Calculations on N on C's site next to Si on C's site in 4H-SiC (P63mc) (4H polytype, charge 0, spin 1/2, on the hexagonal site of C and the quasi-cubic site of C, about Cs symmetry, nucleus: N with 4 Si at 1.88 to 1.91 Å, part of the defect, 1.91 Å from the atom with the most spin) with HSE06 (remark: this charge is never the stable one) yield an isotropic ¹⁴N hfcc of 87.1 MHz, an axial part b of the ¹⁴N hyperfine interaction (A∥ = a_iso + 2b) of 0.82 MHz, a CQ(¹⁴N) of -0.88 MHz, an asymmetry of the EFG tensor of 0.78, a spin-up minus spin-down electron count in the atom's Voronoi cell of 0.060 electrons and a Ns↑ − Ns↓ in the atom's PAW sphere of 0.026 electrons.

With PBEsol, we obtain for Ni₃Al (Pm-3m, cubic) (L12 structure, in tension along [111], other stresses relaxed) (remark: past the first instability in PBEsol) a magnetic moment per 4-atom cell at 12.5% tensile strain of 0.59 Bohr magnetons, a magnetic moment per 4-atom cell at 15% tensile strain of 0.54 Bohr magnetons, a magnetic moment per 4-atom cell at 17.5% tensile strain of 0.49 Bohr magnetons, a magnetic moment per 4-atom cell at 20% tensile strain of 0.46 Bohr magnetons, a magnetic moment per 4-atom cell at 22.5% tensile strain of 0.45 Bohr magnetons and a magnetic moment per 4-atom cell at 25% tensile strain of 0.47 Bohr magnetons.

Calculations on polar orthorhombic (Pca21) Hf0.75Zr0.25O2 with Gd on 6.25% of the cation sites and compensating vacancies on 1.56% of the O sites (stress-free, one quasi-random Hf23Zr7Gd2O63 cell, uniform polarization reversal with the polar and spacer layers swapping roles) with LDA (remark: not checked against measurements) yield a polarization switching barrier of 51.0 meV per formula unit, a ΔE(reversed − initial), same dopant site occupancy of 21.0 meV per formula unit and a half of the polarisation reversal 2P_s along the c-axis of 51.1 μC cm⁻².

Calculations on Mo in an interstitial position (Moᵢ) in Ge₄SeS₃ (P-1, triclinic) (an ordered alloy) with r²SCAN+rVV10 (remark: the spin is unsure; a lower state may be missing) yield a number of unpaired electrons in the +4 charge state of 2, a number of unpaired electrons in the +2 charge state of 0.0, a number of unpaired electrons in the 0 charge state of 0.0, a number of unpaired electrons in the -2 charge state of 0.0, a number of unpaired electrons in the -4 charge state of 0.0 and an on-site magnetic moment of Mo in the +4 charge state, integrated over the PAW sphere of 1.51 Bohr magnetons.

With DD-PBE0 on HSE06 geometries, we obtain for the In-Mn pair (In_{Ga}–Mn_{Ga}) in wurtzite GaN (charge +1, spin 3/2, about C1 symmetry, nucleus: Ga with 4 N at 1.93 to 2.00 Å, 3.15 Å from the atom with the most spin) a ⁶⁹Ga nuclear quadrupole coupling eQV_zz/h of 16.2 MHz and a spin-up minus spin-down electron count in the atom's Voronoi cell of 0.006 electrons.

With PBEsol ΔSCF on r²SCAN geometries, we obtain for F on O's site next to Y on Zr's site in HfZrO4 (Pc) (polar orthorhombic phase, Hf and Zr in alternate (001) planes, charge 0, on the O site with 2 Zr at 2.04 to 2.16 Å and 1 Hf at 2.13 Å, atom: F with 1 Hf at 2.17 Å, 1 Y at 2.20 Å, 1 Zr at 2.26 Å and 6 O at 2.41 to 2.79 Å, part of the defect) (remark: such values missed their lab check, which had only other elements) a F 1s core-level binding energy shift relative to substitutional F on the O site in charge state +1 of -0.12 eV.

Calculations on the etch step CCl4(g) → CCl3 (on 1 Sr) + Cl (on 2 Sr), where the CCl3 is held only through its Cl, with no bond from its C to the surface (CCl4 breaking its C-Cl bond) on bare tetragonal SrTiO3(001), SrO-ended (1.21 nm² cell) with HSE06-D3(BJ)//r²SCAN+rVV10 (remark: not checked against measurements; the path was followed in a higher electronic state) yield a reaction energy from the separated reactants to the product of 0.38 eV.

With ωB97X-D3(BJ), we obtain for gaseous Ir(OOH)Cl2 (remark: a ground state's spin is unsure) a μ of 3.68 D.